Simulation summary

| formula | case | functional | remark | BE(Pd 3d5/2) relative to the Fermi edge with single-line experimental calibration [eV] | E_B(Pd 3d5/2) − E_B(substrate Pd 3d5/2) [eV] | Pd 3d5/2 XPS shift due to initial-state effects, measured from the substrate's own peak [eV] | Pd 3d5/2 final-state shift vs. the substrate line [eV] |
|---|---|---|---|---|---|---|---|
| clean Pd(111) | surface Pd atom (bonded to 9 Pd, and to Si of the adsorbate; 0.1 Å above the adsorbate-free surface's top heavy atom) beside reacted SiHMe3 (split into C3H9Si (on Pd) and H (on Pd)), coverage 0.95 × 10¹⁴ cm⁻² | r2SCAN ΔSCF on r2SCAN+rVV10 geometries | its lab check passed, but had no case like this; other products may be lower | 335.94 | 0.85 | 0.24 | 0.61 |